First-principles data

We ran HSE06 hybrid DFT on the lithium interstitial (Li_i) in rutile titania (atoms exchanged with reservoirs of the pure elements) (remark: a lower state may be missing; not checked against measurements) and found that its energy of defect formation with the Fermi level at the gap centre is -2.71 eV, its ground-state defect charge for EF − EV = Eg/2 is 1 e, its formation energy at the VBM for charge state +1 is -4.42 eV and its formation energy at the VBM for charge state 0 is -1.20 eV. When hexafluoroacetylacetone (enol) adsorbed on hydroxylated α-Al2O3(0001), with 15.3 bridging OH per nm² (associative (non-dissociative) adsorption at 0.73 nm⁻²) is calculated with RPBE-D3//r2SCAN+rVV10 (remark: not checked against measurements; at best metastable, as a reacted form is lower in r2SCAN+rVV10), the adsorption energy E_ads (negative = exothermic) is -0.68 eV. When fluorine at the oxygen position next to an oxygen-site vacancy (F_O–V_O) in rutile germania (most stable configuration on the diffusion path) is calculated with DFT (PBEsol) (remark: the pair may not be bound; a rival form or path lies close; not checked against measurements), the defect relaxation volume in charge state +3 at EF = E_VBM is 6.6 Å³ and the relaxation volume for q = +3, EF at the CBM is 31.3 Å³. When migration of the fluorine interstitial in niobium metal in Im-3m, cubic (path: the lowest for long-range travel) is calculated with DFT (PBEsol) (remark: an unconfirmed saddle; this method missed its lab check), the lowest eigenvalue of the saddle-point elastic dipole tensor relative to the orientation-averaged ground state (positive for lattice expansion) is 0.4 eV, the middle principal value of the elastic dipole difference between the transition state and the orientational average of the ground state, positive for expansion is 2.7 eV and the largest principal value of the saddle-point elastic dipole tensor relative to the orientationally averaged ground-state dipole tensor (positive for lattice expansion) is 2.7 eV. We ran r2SCAN meta-GGA on carbon in Fd-3m, cubic (pure shear stress on the (111) plane in the [-1-12] direction) and found that its volumetric strain at a shear strain of 1.4% is 0.0 %, its volumetric strain at a shear strain of 3.5% is 0.0 %, its volumetric strain at a shear strain of 7% is 0.2 %, its volumetric strain at a shear strain of 10.5% is 0.4 %, its volumetric strain at a shear strain of 14% is 0.7 % and its volumetric strain at a shear strain of 17.5% is 1.2 %. When the reaction GeH2(g) + H* → GeH3* (insertion in a surface bond) at a surface Ge atom next to Si on hydrogen-terminated Si(001)-2×1 surface (2.36 nm² slab cell) is calculated with transition-state theory on ωB97M-V//r2SCAN+rVV10 (remark: not checked against measurements), the log10(k/s⁻¹) from the adsorbed state at 400 °C is 10.7, the log10(k/s⁻¹) from the adsorbed state at 600 °C is 11.4, the log10(k/s⁻¹) from the adsorbed state at 800 °C is 11.9 and the log10(k/s⁻¹) from the adsorbed state at 1000 °C is 12.2. We ran LAK on r2SCAN geometries on an In atom (bonded to 5 O; to 6 O without the defect; 3.91 Å from the defect) at an O vacancy (charge 0; the missing O was bonded to 3 Ga; nearest metals Ga at 1.5 Å, Ga at 1.7 Å, Ga at 2.6 Å, Ga at 3.4 Å and Zn at 3.4 Å) in amorphous In-Ga-Zn-O (In:Ga:Zn = 1:2:1) (remark: such values missed their lab check, which had only other elements; a learned potential made the glass) and found that its ¹¹⁵In nuclear quadrupole coupling constant (C_Q) is 190 MHz. We ran LAK + defect scattering theory on Ca on Ir's site in Ir in Fm-3m (remark: spin-orbit coupling would change it) and found that its Δρ0/c in the dilute limit is 4.11 μΩ cm per at.%. When the reaction O-H* + HfCp(NMe2)3 → O-Hf(C5H5)(NMe2)2* + HNMe2 (HfCp(NMe2)3 = (cyclopentadienyl)tris(dimethylamido)hafnium) at a full inhibitor layer of 1,2,4-triazole (bound by triazole + OH* → C2H2N3* + H2O; 3.4 per nm²), less one molecule per cell, on amorphous SiO2 with 4.1 OH/nm² (supercell area 1.45 nm², p_gas = 10 Pa) is calculated with transition-state theory on optB88-vdW//r2SCAN+rVV10 (remark: not checked against measurements; one patch of a glass that a learned potential made; the slab has a lower form; with estimated vibrations), the Arrhenius activation energy for product desorption into the gas phase at 250 °C is 0.91 eV and the log10 of the rate coefficient for desorption of the gaseous product in s⁻¹ at 250 °C is 10.4. When zinc-blende GaN co-doped with 8.33% Zn on the cation sublattice and 8.33% O on the anion sublattice (fully relaxed Ga44Zn4N44O4 supercell, one special quasi-random structure) is calculated with DFT (PBEsol) (remark: not checked against measurements), the E − Ewz is 6.1 meV per formula unit. When an O atom (neighbours Ga at 1.83 Å (which has 4 O), Zn at 1.87 Å (4 O), Zn at 1.93 Å (4 O)) in amorphous In-Ga-Zn-O (In:Ga:Zn = 1:1:2) (no defects, quench #4, broadening = 1 eV, energy calibrated to expt. ZnO peak) is calculated with r2SCAN with half a core hole (remark: not checked against measurements; a learned potential made the glass), the O K-edge XANES peak cross-section (only peak) is 1.23 Mb. We ran RPBE//rev-vdW-DF2 on the reaction Mo(acac)* + H* → Mo* + Hacac* on Mo(321) (Hacac: acetylacetone (enol), acac: acetylacetonate) (remark: this method puts whole depositions too far uphill) and found that its surface reaction energy ΔE, each adsorbate in its own cell is 0.79 eV. When tantalum mononitride in P-6m2, hexagonal (WC-type, uniaxial tension along [10-11], other stress components relaxed) is calculated with RPBE, the true stress at 12.5% tensile strain is 32.8 GPa, the true stress at 13.8% tensile strain is 31.5 GPa and the true stress at 15% tensile strain is 30.5 GPa. We ran rev-vdW-DF2 on the reaction Ti(N(CH3)2)Cl* → Ti(N(CH3)2)* + Cl* on Si-terminated C54-TiSi2(111) and found that its d(Ti–Cl) at the transition state for the bond being cleaved is 3.00 angstrom, its TS imaginary mode frequency with a frozen slab (absolute value) is 64 1/cm, its net atomic Bader charges summed over the adsorbate in the transition state is 0.28 e and its E_ZPE(TS) − E_ZPE(IS) is -0.05 eV. When dissociation of adsorbed AlH(CH3)2I into Al(CH3)2I* and H* on Al-terminated θ-CuAl2(001) is calculated with RPBE//rev-vdW-DF2, the barrier height from the adsorbed reactant to the transition state is 0.50 eV. When gaseous n-C4H10 (name: butane) is calculated with ωB97M-V//ωB97X-D3(BJ), the first vertical ionization energy is 11.34 eV and the adiabatic IE is 10.13 eV.